DFT results

[SevenNet-0 (machine-learned potential)] trigonal rubidium lithium rhodium fluoride RbLiRhF₆ [P312]: formation energy from the elements = -2.19 eV atom⁻¹
[DFT-PBEsol] monoclinic yttrium hafnium titanium nitride YHfTi₂N₄ [P2/m]: formation energy from the elements = -1.87 eV atom⁻¹